Computed values

crystal  symmetry  theory  colour parameter L*  CIELAB a*  CIE 1976 b* coordinate  C*
TaRuRhGa  I-4m2  r²SCAN  76  0.00  -3  3
YbB<sub>6</sub>  Pm-3m  r²SCAN  55  1  -12  12
Sc<sub>2</sub>NiIn  P4/mmm  r²SCAN  72  -2  -2  3
Mo6AlSi  Pm-3  r²SCAN  81  -1  2  2
SrAg<sub>2</sub>InGa  Imm2  r²SCAN  85  -5  2  6
Zr2NbSn  P4/mmm  r²SCAN  78  -2  -1  2
IrAu<sub>2</sub>Sn<sub>6</sub>  Immm  r²SCAN  85  -1  10  10
TaNb<sub>4</sub>Pt  P2<sub>1</sub>/m  r²SCAN  84  0.00  6  6
CaMgIn  P6<sub>3</sub>/mmc  r²SCAN  82  1  13  13
Sc<sub>6</sub>IrGe<sub>2</sub>  P-62m  r²SCAN  71  -1  1  2
Ag<sub>5</sub>As  Cm  r²SCAN  87  -1  5  5
AuBi<sub>2</sub>Te  R-3m  r2SCAN+rVV10  93  1  1  2
CuAu3Zn  C2/c  r²SCAN  89  5  21  22
YGa<sub>2</sub>  P6/mmm  r²SCAN  74  -2  4  4
Co<sub>3</sub>IrSe<sub>8</sub>  C2/m  r2SCAN+rVV10  74  0.00  1  1
Rb<sub>2</sub>AgHg  P2<sub>1</sub>/m  r²SCAN  68  4  -3  5